zirconium sulfide ZrS in P63/mmc, no. 194, (10-10) face, 5.8 Å film by r2SCAN+SOC (remark: doubtful) -> electronic density of states near the Fermi level (within about 0.2 eV) 0.350 states/eV per atom
CaSi, (100) film, about 11 Å thick, with Y for the outermost Ca by DFT-PBEsol -> electronic density of states near the Fermi level (within about 0.2 eV) 0.720 states/eV per atom
CrCo2 in I4/mmm by DFT-PBEsol -> electronic density of states near the Fermi level (within about 0.2 eV) 1.473 states/eV per atom, average electron speed at the Fermi level 2.644 10⁵ m/s
B2 FeCo in Pm-3m, no. 221 by vdW-DF-cx -> electronic density of states near the Fermi level (within about 0.2 eV) 0.854 states/eV per atom, average electron speed at the Fermi level 3.507 10⁵ m/s, spin polarization near EF -62.11 %, maximum local spin moment 2.720 μB; vs measured: ordered moment 2.9 μB (for Fe)
Zr-Ga compound ZrGa3, film with its surfaces parallel to the (100) planes, about 10 Å thick, with Cd for the outermost Ga by DFT-PBE -> electronic density of states near the Fermi level (within about 0.2 eV) 0.647 states/eV per atom
Nb1 S2 Se2 Sn1 in Pm, no. 6, 2D form, 2 layers by rev-vdW-DF2 -> electronic density of states near the Fermi level (within about 0.2 eV) 0.394 states/eV per atom
Co-Ti compound CoTi in Pm-3m, no. 221 by DFT-PBEsol (remark: doubtful) -> electronic density of states near the Fermi level (within about 0.2 eV) 1.364 states/eV per atom, average electron speed at the Fermi level 3.241 10⁵ m/s
Ti-W compound TiW2 in P-3m1, no. 164, (11-20) face, 4.4 Å film by DFT-PBE -> electronic density of states near the Fermi level (within about 0.2 eV) 1.395 states/eV per atom